1. Si2Se3 (P-31m): DFT-HSE06 N(E) within ~0.2 eV of EF 0.316 states/eV per atom